DFT results

Compound, Symmetry, Method, Mean atomic volume [A^3/atom]
Sb₃Se₄, C2/m, r2SCAN+rVV10, 28